{"formula": "C12H12FNO3", "sg": "P-1", "xc": "r2SCAN+rVV10 shifted to the HSE06 gap", "calculated energy difference ΔE (absorption onset minus band gap) [eV]": 0.00, "energy at which direct absorption first reaches 10 per micrometre [eV]": 3.25, "α at 589 nm (direct transitions only) [per μm]": 0.00, "ideal PCE at 0.5 μm absorber thickness (direct transitions only) [%]": 2.8}